Simulation summary

Nd substituting for Hf at the 180° domain wall on (010) in ferroelectric orthorhombic (Pca2_1) Hf₀.₅Zr₀.₅O₂, cations ordered in alternating (001) layers, Pbca-type wall reversing the tetragonal pattern but keeping polar-layer registry, q = -1 defect on the (0, 0, 0) site of the paraelectric parent cell, one per 53 Å² of wall, switching path with O going through the cation plane | HSE06 on r²SCAN+rVV10 geometries (remark: not checked against measurements) | clean-wall barrier for an equal wall area: 0.849 eV
N substituting for O at the 180° domain wall on (010) in ferroelectric orthorhombic (Pca2_1) HfO₂, with the tetragonal pattern reversed and the polar layers in register, which is locally Pbca, charge -1, defect at (0.25, 0.25, 0.25) of the non-polar parent's cell, 4-fold O site, one defect per 53 Å² of wall, wall moving with oxygen staying in its cation tetrahedron | r²SCAN on r²SCAN+rVV10 geometries (remark: not checked against measurements) | clean-wall barrier for an equal wall area: 2.063 eV